{"formula": "Sr2Ca2SbBiO", "sg": "I4mm", "case": "+2% axial strain along [001] at fixed cross-section", "xc": "DD-r2SCANH", "calculated electronic band gap [eV]": 1.8}
{"formula": "Al3GaInN5", "sg": "Imm2", "case": "on the lattice of Sc3GaInN5", "xc": "HSE06", "calculated electronic band gap [eV]": 2.1}
{"formula": "Zr3S4Te2", "sg": "P3m1", "xc": "HSE12s", "calculated electronic band gap [eV]": 0.0}
{"formula": "Ti2MoCu", "sg": "Fm-3m", "xc": "AM05", "calculated electronic band gap [eV]": 0.0}
{"formula": "Na2HfWO6", "sg": "R-3", "xc": "HISS+SOC", "calculated electronic band gap [eV]": 4.6}
{"formula": "KAuCl2", "sg": "P63/mmc", "xc": "HSE06", "calculated electronic band gap [eV]": 4.9}
{"formula": "HfGeO4 (hafnium germanate)", "sg": "I41/a", "xc": "mBJ", "calculated electronic band gap [eV]": 6.2}
{"formula": "MnSnF6", "sg": "P-1", "xc": "evGW0@r2SCAN", "calculated electronic band gap [eV]": 5.4}